Simulation summary

## CuRu4Ni3 [P2/m]
r2SCAN+rVV10 results
volume: 12.2 Å³ per atom

## ordered Cu2SiSe2.5S0.5 [Cm]
GGA-PBEsol results
volume: 19.8 Å³ per atom

## ordered Ga0.4Al0.6P [C2]
GGA-PBEsol results
volume: 20.3 Å³ per atom

## MgCd2STe2 [Imm2]
PET-OMat-S+D3(BJ) (machine-learned potential) results
volume: 30.2 Å³ per atom